| Crystal | Symmetry | Theory | Nearest neighbours (Fe–Fe) [Å] | Nearest neighbours (Hf–Fe) [Å] | Nearest neighbours (Sc–Fe) [Å] |
|---|---|---|---|---|---|
| cubic ScHfFe4 | F-43m | r²SCAN | 2.48 | 2.92 | 2.92 |